DFT results

Formula & Symmetry & experiment & Theory & Result \\
\hline
TiCl3 (titanous chloride) & Immm, orthorhombic & TiCl3 (phase not stated): formation enthalpy -172.4 kcal/mol (298 K, reaction calorimetry) & r2SCAN+rVV10 & formation energy -1.79 eV/atom \\
Rb2MoF6 & I4/mmm, tetragonal & - & PBE & formation energy -2.68 eV/atom \\
Ru3BeSi2 & I4/mmm, tetragonal & - & r2SCAN & density 8.67 g/cm³; energy above competing phases -2 meV/atom; cohesive energy 5.94 eV/atom; states at Fermi level 0.51 per eV per atom \\
AcMgZn2 & Fm-3m & - & r2SCAN & formation energy -0.23 eV/atom \\
NaTaO3 (sodium metatantalate) & Im-3, cubic & NaTaO3 (perovskite type, Pnma): density 7.119 g/cm³ (X-ray cell volume) & r2SCAN & density 7.09 g/cm³; energy above competing phases -54 meV/atom; cohesive energy 6.41 eV/atom \\
Pt2HfAl & P63/mmc, hexagonal & - & PBE & density 14.32 g/cm³; energy above competing phases -55 meV/atom; cohesive energy 6.36 eV/atom; states at Fermi level 0.50 per eV per atom \\
Li4Pd5O12 & C2/c, monoclinic & - & r2SCAN & Bader charge of O -0.92 e \\
CaMnCl6 & R3, rhombohedral & - & r2SCAN+U & largest atomic moment 3.18 μB; magnetisation 0.16 T; lead of parallel spins over the best other order 2 meV per magnetic atom \\
NaGe2N3 & Cmc21, orthorhombic & - & HSE06 & net magnetic moment 0.00 μB/atom \\
LiSrLaF6 & P3, trigonal & - & HSE06 & theoretical band gap 9.79 eV \\
LaPtSi & I41md, tetragonal & - & r2SCAN & formation energy -1.25 eV/atom \\
NbRuAs & Pnma & - & PBE & density 9.58 g/cm³; cohesive energy 6.06 eV/atom; states at Fermi level 0.30 per eV per atom \\